First-principles data

1. CuBiO<sub>2</sub> (space group No. 12): AM05 direction-averaged hole mass m<sub>h</sub> (harmonic mean) 1.805 mₑ
2. HfTiSnS6 (space group Cm, #8): LDA direction-averaged hole mass m<sub>h</sub> (harmonic mean) 0.854 mₑ
3. YInI<sub>6</sub> (space group No. 5): LDA direction-averaged hole mass m<sub>h</sub> (harmonic mean) 1.130 mₑ
4. MgGeN2 (space group I-42d): LDA direction-averaged hole mass m<sub>h</sub> (harmonic mean) 0.557 mₑ
5. CaAlGaB<sub>2</sub>O<sub>7</sub> (space group No. 161): BEEF-vdW (remark: doubtful) direction-averaged hole mass m<sub>h</sub> (harmonic mean) 6.358 mₑ
6. CaSe<sub>2</sub>O<sub>5</sub> (space group No. 15): r²SCAN (remark: doubtful) direction-averaged hole mass m<sub>h</sub> (harmonic mean) 2.945 mₑ
7. La<sub>5</sub>Lu<sub>3</sub>Si<sub>8</sub>O<sub>28</sub> (space group No. 1): GGA-PBEsol (remark: doubtful) direction-averaged hole mass m<sub>h</sub> (harmonic mean) 4.616 mₑ
8. CsBiSSe (space group No. 160): HSE (remark: doubtful) direction-averaged hole mass m<sub>h</sub> (harmonic mean) 0.744 mₑ
9. PbRuO<sub>3</sub> (space group No. 11): HSE12 direction-averaged hole mass m<sub>h</sub> (harmonic mean) 0.726 mₑ
10. ScIn<sub>2</sub>CrO<sub>6</sub> (space group No. 146): AK13 (remark: doubtful) direction-averaged hole mass m<sub>h</sub> (harmonic mean) 3.745 mₑ
11. ordered MgSe<sub>0.8</sub>Te<sub>0.2</sub> (space group No. 119): WC direction-averaged hole mass m<sub>h</sub> (harmonic mean) 0.702 mₑ
12. Al<sub>3</sub>B<sub>5</sub>N<sub>5</sub>P<sub>3</sub> (space group No. 8): optB88-vdW direction-averaged hole mass m<sub>h</sub> (harmonic mean) 0.499 mₑ
13. InAlGaP<sub>3</sub> (space group No. 8): GGA-PBEsol direction-averaged hole mass m<sub>h</sub> (harmonic mean) 0.264 mₑ, InGa<sub>2</sub>P<sub>3</sub>–InAl<sub>2</sub>P<sub>3</sub> mixing energy (C2/m endmembers as reference) -1.995 meV per atom
14. ordered BeMg<sub>0.5</sub>Zn<sub>0.5</sub>Ge<sub>2</sub>N<sub>4</sub> (space group No. 6): GGA-PBEsol direction-averaged hole mass m<sub>h</sub> (harmonic mean) 0.902 mₑ, BeZnGe<sub>2</sub>N<sub>4</sub>–BeMgGe<sub>2</sub>N<sub>4</sub> mixing energy (Ama2 endmembers as reference) 0.336 meV per atom
15. GaNbO4 (space group P2/c): WC (remark: doubtful) direction-averaged hole mass m<sub>h</sub> (harmonic mean) 2.123 mₑ
16. Janus SnSSe (space group P3m1), sheet, 5 layers: GLLB-SC direction-averaged hole mass m<sub>h</sub> (harmonic mean) 0.439 mₑ
17. Nb<sub>3</sub>VO<sub>10</sub> (space group No. 6): LDA (remark: doubtful) direction-averaged hole mass m<sub>h</sub> (harmonic mean) 3.394 mₑ
18. ordered Mg<sub>0.2</sub>Cd<sub>0.4</sub>Hg<sub>0.4</sub>S (space group No. 119): r²SCAN+D4 direction-averaged hole mass m<sub>h</sub> (harmonic mean) 0.328 mₑ
19. Ag3TeSeS2F (space group #8): r²SCAN direction-averaged hole mass m<sub>h</sub> (harmonic mean) 0.830 mₑ, median of the energy distribution of optical transitions 4.506 eV
20. Bi<sub>5</sub>SbTe<sub>9</sub> (space group No. 8): rev-vdW-DF2 (remark: doubtful: the gap is so narrow that the bands may be inverted) direction-averaged hole mass m<sub>h</sub> (harmonic mean) 0.092 mₑ
21. PbZnCd2SSe3 (space group Pm): GGA-PBEsol direction-averaged hole mass m<sub>h</sub> (harmonic mean) 1.038 mₑ, highest Γ-point phonon frequency of the simulation cell 266.7 cm^-1
22. Rb<sub>3</sub>NbS<sub>2</sub>Te<sub>2</sub> (space group No. 42): r²SCAN+rVV10 (remark: doubtful) direction-averaged hole mass m<sub>h</sub> (harmonic mean) 1.007 mₑ
23. BaBi<sub>2</sub>O<sub>4</sub> (space group No. 166), atomically thin sheet, 3L: TASK direction-averaged hole mass m<sub>h</sub> (harmonic mean) 0.810 mₑ
24. LiTaO2 (space group P63/mmc): TASK direction-averaged hole mass m<sub>h</sub> (harmonic mean) 0.660 mₑ
25. ordered GaSe<sub>0.25</sub>S<sub>0.75</sub> (space group No. 12), atomically thin sheet, 2L: r²SCAN+D3(BJ)-ATM direction-averaged hole mass m<sub>h</sub> (harmonic mean) 4.365 mₑ
26. Ca3SnSe4 (space group Pm-3m): r²SCAN (remark: doubtful: the gap is so narrow that the bands may be inverted) direction-averaged hole mass m<sub>h</sub> (harmonic mean) 0.030 mₑ
27. ordered MoS<sub>1.25</sub>Se<sub>0.5</sub>Te<sub>0.25</sub> (space group No. 6), atomically thin sheet, 3L: LDA direction-averaged hole mass m<sub>h</sub> (harmonic mean) 1.637 mₑ
28. Cs2ThIBr5 (space group I4mm): HSE direction-averaged hole mass m<sub>h</sub> (harmonic mean) 1.251 mₑ, Cs<sub>2</sub>ThI<sub>6</sub>–Cs<sub>2</sub>ThBr<sub>6</sub> mixing energy (Fm-3m endmembers as reference) 1.974 meV per atom
29. GaIn<sub>4</sub>BP<sub>6</sub> (space group No. 8): r²SCAN direction-averaged hole mass m<sub>h</sub> (harmonic mean) 0.228 mₑ
30. NaNbRhIn (space group No. 216): BLYP (remark: doubtful) direction-averaged hole mass m<sub>h</sub> (harmonic mean) 0.317 mₑ
31. Hf<sub>2</sub>Pt<sub>2</sub>GaBi (space group No. 122): r²SCAN+D3(BJ)-ATM direction-averaged hole mass m<sub>h</sub> (harmonic mean) 0.347 mₑ
32. Zr5GeN8 (space group I-4): TM direction-averaged hole mass m<sub>h</sub> (harmonic mean) 0.658 mₑ